Simulation summary

Q: What does r2SCAN give for Ni₄IrPd₃ [#139]?
A: The plasma frequency ωp is 5.30 eV, the root mean square (RMS) electron velocity on the Fermi surface is 3.90 ×10⁵ m/s, the resistivity–mean free path product (ρλ) is 8.89 ×10⁻¹⁶ Ω m², the smallest principal plasma frequency is 4.94 eV, the largest intraband plasma frequency is 5.46 eV and the product of resistivity and electron mean free path along the most favourable axis is 7.99 ×10⁻¹⁶ Ω m².

Q: What does r2SCAN give for Cm(SO₄)(OH) [#14]?
A: The hull distance is 0.0 meV atom⁻¹, the crystal binding energy relative to isolated atoms is 5.11 eV atom⁻¹, the ρ_calc is 6.57 g/cm³, the total magnetic moment is 0.00 μB per formula unit and the ΔHf (incl. SOC) is -2.189 eV atom⁻¹.

Task: estimate the r2SCAN result for uranium disilicide (USi₂) [#141].
Answer: net magnetization 0.0 Bohr magnetons per atom

Q: What does r2SCAN give for NaGdFeH₆ [#216]?
A: The saturation magnetisation μ_0M_s is 1.02 T.

Q: What does r2SCAN give for Sr₂Ag₃Ga [#25]?
A: The optical reflectivity R at 450 nm is 64 %, the optical reflectivity R at 550 nm is 61 %, the optical reflectivity R at 633 nm is 58 % and the optical reflectivity R at 650 nm is 58 %.

Task: estimate the r2SCAN+rVV10 result for CsPaSe2 [P21/m].
Answer: average Bader charge of Cs 0.76 e, average Bader charge of Pa 1.77 e and average Bader charge of Se -1.26 e

Q: What does r2SCAN give for LaMg₂Cu [#63]?
A: The absolute value of eQV_zz/h at the magnesium nucleus is 2.70 MHz, the highest pure quadrupole resonance frequency of magnesium is 0.738 MHz, the EFG Vzz (Cu) is 6.54 ×10²¹ V/m², the EFG asymmetry parameter η at the Cu site is 0.01, the absolute value of eQV_zz/h at the copper nucleus is 34.8 MHz and the highest pure quadrupole resonance frequency of copper is 17.4 MHz.

Task: estimate the r2SCAN result for thorium dodecaboride (ThB₁₂) [#225].
Answer: nearest-neighbour B–B distance 1.75 Å and nearest-neighbour Th–B distance 2.83 Å

Q: What does r2SCAN give for La₈Si₅Sb [#82]?
A: The formation enthalpy is -0.9 eV atom⁻¹.

Task: estimate the r2SCAN result for Sr₅Mg₄In [#123].
Answer: bulk modulus B0 22 GPa

Task: estimate the r2SCAN result for Ti₄SiN₂S [#187].
Answer: nearest-neighbour Ti–N distance 2.10 Å, nearest-neighbour Ti–S distance 2.48 Å and nearest-neighbour Ti–Si distance 2.66 Å

Task: estimate the r2SCAN result for TiNi₂Cu₂ [#71].
Answer: mean ε2 over 800–2500 nm (interband only, no Drude term) 33